the MnP-type NiSi (011) twin boundary with Mn in place of Si (GB solute coverage = 3.01 atoms nm⁻²) was studied in r2SCAN (remark: the solute's site lies off the boundary plane; the solute changed the boundary's structure), where its minimum Mn–Ni separation equals 2.42 angstrom, its minimum Mn–Si separation equals 2.67 angstrom, its Bader charge qB of the Mn impurity equals 0.81 e, its additional expansion perpendicular to the boundary plane vs. the clean boundary equals 0.09 angstrom and its manganese solute magnetic moment equals 3.92 Bohr magnetons.